Calculated properties

r2SCAN meta-GGA gives Sn₂Si₃C₄Ge in I-4m2, no. 119 a computed VBM–CBM gap of 0.0 eV. DFT (PBEsol) predicts that ScInBiO2 in I4mm (+2.4% biaxial strain in the (001) plane, other dimensions held) (remark: without LO-TO splitting) has a top zone-centre optical mode of 513 cm^-1. r2SCAN meta-GGA predicts that Fe₂InB₂ in Cmmm, no. 65 (remark: not the ground state; without LO-TO splitting) has a top zone-centre optical mode of 904 cm^-1. r2SCAN+D3(BJ) gives In₂Ga₆Se₇S in P3m1, no. 156 a cell volume per atom of 25 A^3/atom. DFT (PBEsol) gives Si₇Ge₉ in P3m1, no. 156 (remark: doubtful: the gap is so narrow that the bands may be crossed or inverted) a computed VBM–CBM gap of 0.1 eV. HSE06 hybrid DFT predicts that Zn3Al in Pm-3m has an average DOS within approximately ±0.4 eV of the Fermi level of 0.270 states/eV per atom. LAK gives Zr₂As in I4/mmm, no. 139 (+1% uniaxial deformation along [001]) an average DOS within approximately ±0.2 eV of the Fermi level of 0.554 states/eV per atom. GW (G0W0@PBE) gives CsGaAsH in P3m1, no. 156 a computed lowest direct bandgap of 1.442 eV.